DFT results

Within RPBE//rev-vdW-DF2, the reaction Mo(N(CH3)2)* → Mo* + N(CH3)2* on Mo(110) precovered with 10.7 O per nm² (in-plane cell area 1.12 nm²) (remark: this method puts whole depositions too far uphill; the layer rearranges into a higher form than its reference, and a lower one may exist; the layer has a lower arrangement that the search missed) is found to have a reaction energy with each species adsorbed separately of 0.34 eV.

Within r2SCAN with HSE06 band edges, a B_Hf center in ordered Hf0.5Zr0.5O2 in P21, #4 (ordered phase of the alloy) (remark: a charge may not be stable; the host's gap may be too narrow; the carriers probably lie mostly on the host's atoms; this method missed its lab check) is found to have a transition level ε(2+/+) measured from the VBM of 0.76 eV and a transition level ε(2+/+) measured down from the CBM of 4.95 eV.

Within r2SCAN+rVV10, the reaction Si-N + NH3 → Si-NH2 + H-N of one molecule with one Si-N bond in glassy Si3N4 (attack at the Si of one SiN4 unit, 1.74 Å bond taken as typical, leaving N shared by 3 Si at 109° and 130° to this bond) (remark: a learned potential made the glass; the attacked bond doesn't fully break; a higher saddle may lie on the way) is found to have a transition-state ΔZPE with respect to the free molecule and the bare glass of 0.06 eV.

AlCl3F adsorbed on Al-terminated Al3Ta(110) was studied in r2SCAN+rVV10//rev-vdW-DF2 (remark: the same calculation in rev-vdW-DF2 missed its lab check), where its formation energy relative to Al(s), HCl(g), HF(g) and H2(g) equals -7.50 eV.

Within transition-state theory on rev-vdW-DF2//r2SCAN+rVV10, 2,2,6,6-tetramethyl-3,5-heptanedione (enol) adsorbed on amorphous HfO2 with 6.7 OH per 100 Å² of surface (A = 2.39 nm² per cell) (remark: not checked against measurements; one patch of a glass that a learned potential made) is found to have an Arrhenius E_des for intact molecular desorption at 250 °C of 1.28 eV, a log10 of the molecular desorption rate constant in s⁻¹ at 150 °C of 3.7, a log10 of the molecular desorption rate constant in s⁻¹ at 250 °C of 6.6, a log10 of the molecular desorption rate constant in s⁻¹ at 350 °C of 8.6 and a log10 of the molecular desorption rate constant in s⁻¹ at 450 °C of 10.0.

Within harmonic transition-state theory on r2SCAN+rVV10//rev-vdW-DF2, the surface reaction SiF2I2* → SiF2I* + I* on the Ni-terminated δ-Ni2Si(100) surface (axes b < a < c) (remark: the same calculation in rev-vdW-DF2 missed its lab check on barriers; a bond is so stretched that an adsorbate may be little more than its pieces) is found to have a log10 of the reverse rate coefficient in s⁻¹ per surface site at 300 °C, for unit coverages of the reacting species of -8.2.

V_NiV_Al in NiAl (nickel monoaluminide) in Pm-3m, #221 was studied in RPBE + transition-state theory with r2SCAN vibrations (remark: the same calculation in r2SCAN missed its lab check on diffusion in compounds; its lowest form is 2 × Ni vacancy plus Ni on Al's site; a lower path may exist), where its log10 of the defect diffusion coefficient in cm²/s at 300 °C equals -13.5.

An In atom (bonded to 5 O; 2.87 Å from the defect) at an O vacancy holding one H (charge -1; as H on metal; the missing O was bonded to 2 In and 1 Ga; nearest metals In at 1.4 Å, In at 2.1 Å, Ga at 2.7 Å, Ga at 3.2 Å and Zn at 3.2 Å) in amorphous InGaZnO4 with a low mass density of 5.53 g cm⁻³ was studied in r2SCAN meta-GGA (remark: such values missed their lab check, which had only other elements; a learned potential made the glass; it may ionize in a larger cell; metals trap two of the electrons, and in HSE06 such forms are almost never as stable as charge +1), where its ¹¹⁵In NMR quadrupolar coupling parameter C_Q equals -86 MHz and its electric field gradient asymmetry parameter equals 0.76.